DFT results

Crystal & Space group & System & Theory & Remark & Result \\
\hline
OH-terminated m-ZrO2(-111) (4.5 bridging OH nm⁻²) & - & surface Zr atom (bonded to 6 O, and to N of the adsorbate; 1.5 Å below the adsorbate-free surface's top heavy atom; one of 2 alike) beside intact adsorbed HfCp(NMe2)3, 0.75 nm⁻² coverage & PBEsol ΔSCF on r2SCAN+rVV10 geometries & its lab check passed, but had no case like this; partly dissociated, with a bond stretched by over 18%; its calibration, in a metal, may not carry over; at best metastable, as a reacted form is lower; a bond of the surface opens; less sure, as electrons probably drifted into a level that the hole pulls down; less sure for a transition metal in a compound & EB(Zr 3d5/2) (adsorbate-free surface E_vac = 0, calibrated to one experimental line) 185.74 eV \\
h-BN & P63/mmc & Be on B's site next to O on N's site, at the measured lattice, charge 0, atom: B with 2 N at 1.42 to 1.43 Å and 1 O at 1.44 Å, 1.4 Å from the defect & r2SCAN ΔSCF & such values missed their lab check, which had only other elements & B 1s BE shift vs. pristine crystal 1.37 eV; initial-state term of ΔEB(B 1s) (defective minus perfect crystal) 1.27 eV; final-state term of the B 1s CLS (referenced to the defect-free bulk) 0.10 eV \\
ZrSiO4 & I41/amd, tetragonal & N in an interstitial position & HSE06 & a lower state may be missing; the host's gap may be too narrow; this method missed its lab check & (0/-) level relative to the valence band maximum 2.97 eV; (0/-) level's depth below the conduction band minimum 3.49 eV \\
α-cristobalite SiO2 (101) with silanol number αOH = 4.9 nm⁻² (single silanols) & - & surface O atom (bonded to H and Si, and to Al of the adsorbate; 0.1 Å below the adsorbate-free surface's top heavy atom) beside the adsorbed product of the step O-H* + O-AlCl2* → (O)2AlCl* + HCl (earlier: AlCl3 monomer binds at O-H and loses Cl as HCl), 0.61 nm⁻² coverage & r2SCAN+rVV10 & the product may have lower forms & O-H bond distance 0.97 Å; O-Si bond distance 1.69 Å; interatomic distance of the O-Al bond (substrate to adsorbate) 1.93 Å \\
non-crystalline Ga-Zn oxide of metal composition Ga:Zn = 1:2 & - & Ga atom (bonded to 4 O at 1.84 to 1.91 Å), quenched sample no. 5, free of defects & r2SCAN with semicore states & such values missed their lab check; a learned potential made the glass; the sign means little, as η is near 1 & NQCC C_Q for Ga-71 16.5 MHz \\
monoclinic HfO2 & P21/c & N on O's site next to interstitial Li, charge 0, on the O site with 4 Hf at 2.14 to 2.25 Å, atom: Hf with 6 O at 2.10 to 2.28 Å, 1 N at 2.14 Å and 1 Li at 2.40 Å, 2.1 Å from the defect & r2SCAN ΔSCF & such values missed their lab check, which had only other elements; the frozen core may make Hf's shifts 10 to 20% too large & Hf 4f BE shift vs. pristine crystal -0.44 eV; initial-state term of ΔEB(Hf 4f) (defective minus perfect crystal) -0.30 eV; final-state term of the Hf 4f CLS (referenced to the defect-free bulk) -0.14 eV \\
HfZrO4 & Pc & W on Hf's site next to interstitial O, polar orthorhombic phase, Hf and Zr in alternate (001) planes, charge -1, spin 1/2, about C1 symmetry, nucleus: W with 7 O at 1.85 to 2.24 Å, part of the defect and with the most spin & PBEsol on HSE06 geometries & transition-metal guests' couplings missed their lab check; much of the isotropic part may be the PAW potential's error; the PAW potential made test molecules' isotropic parts too large; the orbital term is left out, and may be large; the isotropic part lacks core polarization & tungsten-183 isotropic HFCC -100 MHz \\
Zr in place of one W atom 2.2 Å below the W(110) surface & - & - & rev-vdW-DF2 & - & perpendicular height of zirconium measured from the outermost atoms of the clean surface -2.16 Å; Zr displacement from the ideal lattice site 0.01 Å; r(Zr–nearest W) 2.76 Å; Zr Bader charge 1.10 e; maximum displacement of the host atoms 0.09 Å \\
aqueous oxidation of the Si-H bond of Si-H at a corner of a ten-atom cage cut from silicon and capped with H, as on a (111) face (a cluster model of silicon) by ClO⁻ & - & 3 extra explicit H2O, [etchant] = 1 M, multistep oxidation pathway & LC-ωPBE-D3(BJ)/SMD//B3LYP-D4 & this method missed its lab check; only the oxidant's O transfer was searched, and its Cl transfer may be much faster & Δ‡G at 25 °C (greatest increase from the reactants or any preceding local minimum) 122.9 kJ mol⁻¹; log10 of the Eyring rate constant per bond (s⁻¹) at 25 °C and 1 M etchant -8.7 \\
θ-Al2O3 & C2/m & Mg on Al's site next to Si on Al's site, charge +1, spin 1/2, on the Al site with 4 O at a mean 1.77 Å and the Al site with 6 O at a mean 1.93 Å, about C1 symmetry, nucleus: O with 3 Al at 1.76 to 1.89 Å, 2.96 Å from the atom with the most spin & r2SCAN on HSE06 geometries & HSE06, which gave the structure, may spread the hole too far & ¹⁷O CQ 1.94 MHz; Voronoi spin population of the atom 0.052 electrons \\
Si(110) covered with hydrogen except at the reacting site & - & band of the bend of SiH bonded to three Si (2 modes per cell) at the reacting site after the step Cl* + H* → HCl(g) (at two top atoms that face each other across a trough (Ge-Cl and Ge-H)), lateral cell size 1.3 nm² & PBEsol & not checked against measurements; the product may have lower forms & surface-normal component of the infrared intensity per cell 0.7 km/mol \\
sphalerite-structure ZnO:(Li,Al) with 8.33 at.% Li and 8.33 at.% Al relative to all cations & - & fully relaxed, single Zn40Li4Al4O48 SQS & r2SCAN+rVV10 & - & ECN(O) 3.8; average bond length of O 1.937 Å \\
a-In–Ga–Zn–O with cation ratio In:Ga:Zn = 2:1:2 & - & O atom (bonded to 1 In, 1 Ga and 1 Zn; to 2 In, 1 Ga and 1 Zn without the defect; 2.29 Å from the defect) at an O vacancy (charge +2; the missing O was bonded to 2 In, 1 Ga and 1 Zn; nearest metals Zn at 2.0 Å, Ga at 2.5 Å, In at 2.6 Å, In at 2.7 Å and Ga at 2.8 Å) & r²SCAN & such values missed their lab check; a learned potential made the glass & C_Q(¹⁷O) 4.17 MHz; electric-field-gradient (EFG) asymmetry η 0.63 \\
a-In–Ga–Zn–O with cation ratio In:Ga:Zn = 3:1:2 & - & metal with a share of the trapped electrons at an O vacancy holding one H (charge -1; with two electrons trapped on metals) & r2SCAN ΔSCF & not checked against measurements; a learned potential made the glass; without the cell's charged background, about 0.2 eV higher per unit of positive charge; most sites may ionize in a larger cell; some sites aren't minima in HSE06; some sites include a lasting rearrangement of the glass; most sites are probably less stable than at charge +1 & average In 3d chemical shift at 28 indium sites from the mean indium binding energy in the defect-free film -0.46 eV; In 3d CLS (min. of 28 In sites, site BE minus average In BE in the defect-free film) -1.23 eV; In 3d BE shift vs. the defect-free film's In mean (highest of 28 sites occupied by In) 0.14 eV; mean In 3d core-level binding-energy shift over the 10 sites bonded to 3 O (relative to the In mean in the defect-free film) -0.52 eV; mean In 3d core-level binding-energy shift over the 6 sites bonded to 4 O (relative to the In mean in the defect-free film) -0.37 eV; mean In 3d binding-energy shift of the 4 sites coordinated by 4 O and 1 H, referenced to the mean for In in the defect-free film -0.63 eV \\
bixbyite In2O3 & Ia-3 & Mg on In's site next to Sn on In's site, charge 0, on the In site with 6 O at 2.13 to 2.23 Å and the In site with 6 O at 2.18 Å, atom: Mg with 6 O at 2.07 to 2.30 Å, part of the defect & PBEsol ΔSCF on r2SCAN geometries & such values missed their lab check, which had only other elements; the frozen core may make Mg's shifts 10 to 20% too large & Mg 2p core-level shift with respect to Mg_In in the -1 charge state 0.48 eV \\
adsorbate-free Al (111) facet & - & surface Al atom (bonded to 9 Al, and to Si of the adsorbate; 0.1 Å above the adsorbate-free surface's top heavy atom) beside intact adsorbed Si2Cl6, 0.91 nm⁻² coverage & PBEsol ΔSCF on r2SCAN+rVV10 geometries & its lab check passed, but had no case like this; partly dissociated, with a bond stretched by over 18%; at best metastable, as a reacted form is lower & Al 2p3/2 binding energy (referenced to the Fermi level, calibrated to one measured line) 72.59 eV; Al 2p3/2 chemical shift referenced to the substrate's own Al 2p3/2 line -0.05 eV \\